Calculated properties

Compound	System	Functional	Remark	Hf 4f7/2 core ionization energy (relative to the vacuum level of the surface with no adsorbate, calibrated using one experimental peak) [eV]
pristine (001) facet of m-HfO₂	surface Hf atom (bonded to 6 O, and to F of the adsorbate; 1.2 Å below the adsorbate-free surface's top heavy atom) beside intact adsorbed BF3, coverage 0.95 per nm²	PBEsol ΔSCF on r2SCAN+rVV10 geometries	its lab check passed, but had no case like this; the surface is metastable, as it has a lower form; partly dissociated, with a bond stretched by over 18%; its calibration, in a metal, may not carry over; at best metastable, as a reacted form is lower; a bond of the surface opens; less sure for a transition metal in a compound	21.93